First-principles data

Q: What does transition-state theory on CCSD(T)//PBE0-D3(BJ) give for the gas-phase reaction In(OEt) → In(OH) + C2H4 (remark: not checked against measurements)?
A: The log10 of the high-pressure-limit rate constant in s⁻¹ at 200 °C is -15.0, the log10 of the high-pressure-limit rate constant in s⁻¹ at 300 °C is -10.0 and the log10 of the high-pressure-limit rate constant in s⁻¹ at 400 °C is -6.4.

Task: estimate the transition-state theory on PBE0-D3(BJ) result for the gas-phase reaction NiHCl → Ni + HCl (remark: not checked against measurements; the saddle lies below the separated products; a ground state's spin is unsure).
Answer: log10 of the high-pressure-limit rate constant in s⁻¹ at 200 °C -4.4, log10 of the high-pressure-limit rate constant in s⁻¹ at 300 °C -1.2 and log10 of the high-pressure-limit rate constant in s⁻¹ at 400 °C 0.9

Q: What does transition-state theory on ωB97M-V//PBE0-D3(BJ) give for the gas-phase reaction InMe2Et → InHMe2 + C2H4 (remark: not checked against measurements)?
A: The log10 of the high-pressure-limit rate constant in s⁻¹ at 200 °C is -5.4, the log10 of the high-pressure-limit rate constant in s⁻¹ at 300 °C is -2.3 and the log10 of the high-pressure-limit rate constant in s⁻¹ at 400 °C is -0.2.

Q: What does transition-state theory on PBE0-D3(BJ) give for the gas-phase reaction HfEtCl3 → HfHCl3 + C2H4 (remark: not checked against measurements; the saddle lies below the separated products)?
A: The log10 of the high-pressure-limit rate constant in s⁻¹ at 200 °C is -2.5, the log10 of the high-pressure-limit rate constant in s⁻¹ at 300 °C is 0.2 and the log10 of the high-pressure-limit rate constant in s⁻¹ at 400 °C is 2.0.

Q: What does transition-state theory on ωB97M(2)//PBE0-D3(BJ) give for the gas-phase reaction GaH2Ph → GaH + C6H6 (remark: not checked against measurements)?
A: The log10 of the high-pressure-limit rate constant in s⁻¹ at 200 °C is -16.7, the log10 of the high-pressure-limit rate constant in s⁻¹ at 300 °C is -11.4 and the log10 of the high-pressure-limit rate constant in s⁻¹ at 400 °C is -7.7.

Q: What does transition-state theory on PBE0-D3(BJ) give for the gas-phase reaction V(NtBu)(OiPr)3 → V(NtBu)(OH)(OiPr)2 + propene (remark: not checked against measurements)?
A: The log10 of the high-pressure-limit rate constant in s⁻¹ at 200 °C is -13.6, the log10 of the high-pressure-limit rate constant in s⁻¹ at 300 °C is -8.7 and the log10 of the high-pressure-limit rate constant in s⁻¹ at 400 °C is -5.3.

Q: What does transition-state theory on ωB97M-V//PBE0-D3(BJ) give for the gas-phase reaction Ca(OEt)2 → CaH(OEt) + MeCHO (remark: not checked against measurements; the saddle lies below the separated products)?
A: The log10 of the high-pressure-limit rate constant in s⁻¹ at 200 °C is -5.2, the log10 of the high-pressure-limit rate constant in s⁻¹ at 300 °C is -0.9 and the log10 of the high-pressure-limit rate constant in s⁻¹ at 400 °C is 2.1.

Task: estimate the transition-state theory on CCSD(T)//PBE0-D3(BJ) result for the gas-phase reaction Ca(OtBu)2 → Ca(OH)(OtBu) + Me2C=CH2 (remark: not checked against measurements).
Answer: log10 of the high-pressure-limit rate constant in s⁻¹ at 200 °C -16.1, log10 of the high-pressure-limit rate constant in s⁻¹ at 300 °C -10.9 and log10 of the high-pressure-limit rate constant in s⁻¹ at 400 °C -7.3

Q: What does transition-state theory on ωB97M-V//PBE0-D3(BJ) give for the gas-phase reaction SbH2(OiPr) → SbH3 + Me2CO (remark: not checked against measurements)?
A: The log10 of the high-pressure-limit rate constant in s⁻¹ at 200 °C is -11.2, the log10 of the high-pressure-limit rate constant in s⁻¹ at 300 °C is -6.9 and the log10 of the high-pressure-limit rate constant in s⁻¹ at 400 °C is -3.9.

Q: What does transition-state theory on PBE0-D3(BJ) give for the gas-phase reaction PH2(OEt) → PH + EtOH (remark: not checked against measurements; the products need a change of spin)?
A: The log10 of the high-pressure-limit rate constant in s⁻¹ at 200 °C is -15.3, the log10 of the high-pressure-limit rate constant in s⁻¹ at 300 °C is -10.2 and the log10 of the high-pressure-limit rate constant in s⁻¹ at 400 °C is -6.6.

Q: What does transition-state theory on ωB97M(2)//PBE0-D3(BJ) give for the gas-phase reaction SnH3(iBu) → SnH2 + isobutane (remark: not checked against measurements)?
A: The log10 of the high-pressure-limit rate constant in s⁻¹ at 200 °C is -12.4, the log10 of the high-pressure-limit rate constant in s⁻¹ at 300 °C is -7.9 and the log10 of the high-pressure-limit rate constant in s⁻¹ at 400 °C is -4.7.

Task: estimate the transition-state theory on PBE0-D3(BJ) result for the gas-phase reaction Zr(nPr)Cl3 → ZrHCl3 + propene (remark: not checked against measurements; the saddle lies below the separated products).
Answer: log10 of the high-pressure-limit rate constant in s⁻¹ at 200 °C 0.4, log10 of the high-pressure-limit rate constant in s⁻¹ at 300 °C 2.6 and log10 of the high-pressure-limit rate constant in s⁻¹ at 400 °C 4.1

Q: What does transition-state theory on r2SCAN-D4//ωB97M-V give for the gas-phase reaction Ti(NHMe)4 → TiH(NHMe)3 + HN=CH2 (remark: not checked against measurements; the saddle lies below the separated products)?
A: The log10 of the high-pressure-limit rate constant in s⁻¹ at 200 °C is -8.1, the log10 of the high-pressure-limit rate constant in s⁻¹ at 300 °C is -4.5 and the log10 of the high-pressure-limit rate constant in s⁻¹ at 400 °C is -2.0.

Task: estimate the transition-state theory on PBE0-D3(BJ) result for the gas-phase reaction SbH2(NiPr2) → SbH + HNiPr2 (remark: not checked against measurements; the products need a change of spin).
Answer: log10 of the high-pressure-limit rate constant in s⁻¹ at 200 °C -4.1, log10 of the high-pressure-limit rate constant in s⁻¹ at 300 °C -1.1 and log10 of the high-pressure-limit rate constant in s⁻¹ at 400 °C 1.0

Task: estimate the transition-state theory on ωB97M(2)//PBE0-D3(BJ) result for the gas-phase reaction Ti(iBu)(NMe2)3 → TiH(NMe2)3 + Me2C=CH2 (remark: not checked against measurements).
Answer: log10 of the high-pressure-limit rate constant in s⁻¹ at 200 °C -2.4, log10 of the high-pressure-limit rate constant in s⁻¹ at 300 °C 0.3 and log10 of the high-pressure-limit rate constant in s⁻¹ at 400 °C 2.2

Task: estimate the transition-state theory on ωB97M(2)//ωB97M-V result for the gas-phase reaction AsH2I → AsH + HI (remark: not checked against measurements; the products need a change of spin).
Answer: log10 of the high-pressure-limit rate constant in s⁻¹ at 200 °C -11.5, log10 of the high-pressure-limit rate constant in s⁻¹ at 300 °C -7.0 and log10 of the high-pressure-limit rate constant in s⁻¹ at 400 °C -3.8

Task: estimate the transition-state theory on ωB97M(2)//PBE0-D3(BJ) result for the gas-phase reaction Hf(NiPr2)(OMe)3 → Hf(NHiPr)(OMe)3 + propene (remark: not checked against measurements).
Answer: log10 of the high-pressure-limit rate constant in s⁻¹ at 200 °C -18.3, log10 of the high-pressure-limit rate constant in s⁻¹ at 300 °C -12.8 and log10 of the high-pressure-limit rate constant in s⁻¹ at 400 °C -8.9

Q: What does transition-state theory on ωB97M(2)//PBE0-D3(BJ) give for the gas-phase reaction GaCl2(NEtMe) → GaCl2(NHMe) + C2H4 (remark: not checked against measurements)?
A: The log10 of the high-pressure-limit rate constant in s⁻¹ at 200 °C is -21.3, the log10 of the high-pressure-limit rate constant in s⁻¹ at 300 °C is -15.3 and the log10 of the high-pressure-limit rate constant in s⁻¹ at 400 °C is -11.0.

Task: estimate the transition-state theory on CCSD(T)//PBE0-D3(BJ) result for the gas-phase reaction Hf(nBu)Cl3 → HfHCl3 + C4H8 (C4H8: 1-butene) (remark: not checked against measurements; the saddle lies below the separated products).
Answer: log10 of the high-pressure-limit rate constant in s⁻¹ at 200 °C -0.5, log10 of the high-pressure-limit rate constant in s⁻¹ at 300 °C 1.8 and log10 of the high-pressure-limit rate constant in s⁻¹ at 400 °C 3.5

Q: What does transition-state theory on ωB97M-V//PBE0-D3(BJ) give for the gas-phase reaction NbO(NMe2)3 → Nb(O)H(NMe2)2 + MeN=CH2 (remark: not checked against measurements)?
A: The log10 of the high-pressure-limit rate constant in s⁻¹ at 200 °C is -8.0, the log10 of the high-pressure-limit rate constant in s⁻¹ at 300 °C is -4.3 and the log10 of the high-pressure-limit rate constant in s⁻¹ at 400 °C is -1.7.

Task: estimate the transition-state theory on CCSD(T)//PBE0-D3(BJ) result for the gas-phase reaction Se(tBu)2 → SeH(tBu) + Me2C=CH2 (remark: not checked against measurements).
Answer: log10 of the high-pressure-limit rate constant in s⁻¹ at 200 °C -9.7, log10 of the high-pressure-limit rate constant in s⁻¹ at 300 °C -5.4 and log10 of the high-pressure-limit rate constant in s⁻¹ at 400 °C -2.5

Task: estimate the transition-state theory on CCSD(T)//PBE0-D3(BJ) result for the gas-phase reaction B(nPr)Cl2 → BHCl2 + propene (remark: not checked against measurements).
Answer: log10 of the high-pressure-limit rate constant in s⁻¹ at 200 °C -5.4, log10 of the high-pressure-limit rate constant in s⁻¹ at 300 °C -2.2 and log10 of the high-pressure-limit rate constant in s⁻¹ at 400 °C 0.1

Q: What does transition-state theory on PBE0-D3(BJ) give for the gas-phase reaction Hf(NHtBu)4 → Hf(NH2)(NHtBu)3 + Me2C=CH2 (remark: not checked against measurements)?
A: The log10 of the high-pressure-limit rate constant in s⁻¹ at 200 °C is -17.9, the log10 of the high-pressure-limit rate constant in s⁻¹ at 300 °C is -12.4 and the log10 of the high-pressure-limit rate constant in s⁻¹ at 400 °C is -8.5.

Q: What does transition-state theory on r2SCAN-D4//PBE0-D3(BJ) give for the gas-phase reaction Ti(C5Me5)(NMe2)3 → Ti(C5Me5)H(NMe2)2 + MeN=CH2 (remark: not checked against measurements)?
A: The log10 of the high-pressure-limit rate constant in s⁻¹ at 200 °C is -10.3, the log10 of the high-pressure-limit rate constant in s⁻¹ at 300 °C is -6.2 and the log10 of the high-pressure-limit rate constant in s⁻¹ at 400 °C is -3.4.